[HSE] Zn₄GeTe₅ (P3m1): calculated E_gap = 1.62 eV
[PBE0] MgAl28O42 (P3): net spin moment = 0.00 μB/atom
[r2SCAN+rVV10] Al14As3P11 (P3), (41-50) surface: E_surf = 1.03 J/m²
[r2SCAN+rVV10] Sn₁₀HgAs₃₀ (R3̄m): net spin moment = 0.00 μB/atom